r²SCAN+rVV10 run on Ca2CdSb2 (Pnma) (remark: doubtful: it includes the strain energy of another functional's geometry) finished: energy of formation = -0.95 eV/atom
r2SCAN meta-GGA run on Ga2Al3PSb3As (C2) finished: energy of formation = -0.34 eV/atom
r²SCAN+D3(BJ) run on CuAsF5 (C2/c, monoclinic) (remark: not the ground state) finished: energy of formation = -2.01 eV/atom
MACE-MPA-0+D3(BJ) (machine-learned potential) run on Li2PtBr6 (P-31m, trigonal) finished: energy of formation = -1.13 eV/atom
PET-MAD-S 1.6 (machine-learned potential) run on Sr2Pt2Al3 (C2/m) finished: energy of formation = -0.91 eV/atom
HSE06 hybrid DFT run on CuGe (P63/mmc, hexagonal) (remark: doubtful: it includes the strain energy of another functional's geometry) finished: energy of formation = 0.14 eV/atom
TM run on LiF2H (R-3m) (remark: doubtful: it includes the strain energy of another functional's geometry) finished: energy of formation = -2.32 eV/atom; vs lab value: formation enthalpy = -945.3 kJ/mol (298 K)
PET-OMAD-S (machine-learned potential) run on TaPdTe5 (Cmcm, orthorhombic) (remark: doubtful: it includes the strain energy of another functional's geometry) finished: energy of formation = -0.33 eV/atom
DFT-LDA run on Sc5CoAg4 (P4/mmm, tetragonal) (remark: doubtful: it includes the strain energy of another functional's geometry) finished: energy of formation = -0.31 eV/atom
DFT (PBEsol) run on rocksaline MgMoN2 finished: energy of formation = -1.04 eV/atom
r2SCAN meta-GGA run on Cs2As2P (Fmmm, orthorhombic) finished: energy of formation = -0.58 eV/atom
rev-vdW-DF2 run on PbB2O3F2 (P31m, trigonal) finished: energy of formation = -2.55 eV/atom
PET-OMat-S (machine-learned potential) run on TiTe2 (P63mc) (remark: doubtful: it includes the strain energy of another functional's geometry) finished: energy of formation = -0.70 eV/atom; vs lab value: TiTe2 (P-3m1): formation enthalpy = -50.9 kcal/mol
PET-OMAD-S (machine-learned potential) run on Au4Si (C2221, orthorhombic) (remark: doubtful: it relaxed to a cell whose proportions differ from the given one's by over 8%) finished: energy of formation = -0.02 eV/atom
HSE06 hybrid DFT run on Ta2Ni2GeSi (Pmc21, orthorhombic) (remark: doubtful: it includes the strain energy of another functional's geometry) finished: energy of formation = -0.63 eV/atom
HSE06 hybrid DFT run on VMo4Si3 (I4/mcm, tetragonal) (remark: doubtful: it includes the strain energy of another functional's geometry) finished: energy of formation = -0.49 eV/atom
AM05 run on Cs2WOBr2Cl3 (Fmm2, orthorhombic) (remark: doubtful: it includes the strain energy of another functional's geometry) finished: energy of formation = -1.75 eV/atom
DFT (PBEsol) run on Ti2WCo3AlGe2 (Pm) finished: energy of formation = -0.38 eV/atom
DFT-LDA run on Al2BP2As (P3m1, trigonal) (remark: doubtful: it includes the strain energy of another functional's geometry) finished: energy of formation = -0.28 eV/atom
HSE06 hybrid DFT run on RbHgBiBr6 (P312, trigonal) finished: energy of formation = -1.02 eV/atom
PET-OMAD-S (machine-learned potential) run on RhPt2Al3 (P4/mmm, tetragonal) finished: energy of formation = -0.99 eV/atom
HSE06 hybrid DFT run on La3Pt3P2 (Cmcm, orthorhombic) (remark: doubtful: it includes the strain energy of another functional's geometry) finished: energy of formation = -1.41 eV/atom
DFT (PBEsol) run on ordered Ba0.75Sr0.25 (P-6m2, hexagonal) finished: energy of formation = 0.01 eV/atom
vdW-DF3-opt2 run on Sc6Zn2CS (C2/m, monoclinic) finished: energy of formation = -0.75 eV/atom
MS-B86bl run on Ag4SnSiS2Te4 (Cm, monoclinic) finished: energy of formation = -0.11 eV/atom
r2SCAN meta-GGA run on Sc3Cu3Se4S2 (Cm, monoclinic) finished: energy of formation = -1.36 eV/atom
vdW-DF3-opt2 run on CdHg2Te3 (Pmm2, orthorhombic) (remark: doubtful: it includes the strain energy of another functional's geometry) finished: energy of formation = -0.16 eV/atom
BEEF-vdW run on BaFeP (P4/nmm, tetragonal) (remark: doubtful: it includes the strain energy of another functional's geometry) finished: energy of formation = -0.70 eV/atom
PET-MAD-S 1.6 (machine-learned potential) run on Y3Al2S6 (C2/m) finished: energy of formation = -1.72 eV/atom
r2SCAN meta-GGA run on Y4InS3 (I4/mmm) finished: energy of formation = -1.83 eV/atom
vdW-DF-cx run on NbRu3Ge2 (P4/mmm, tetragonal) (remark: doubtful: it includes the strain energy of another functional's geometry) finished: energy of formation = -0.26 eV/atom
MACE-MPA-0 (machine-learned potential) run on SrTeO4 (Pbcn) finished: energy of formation = -2.00 eV/atom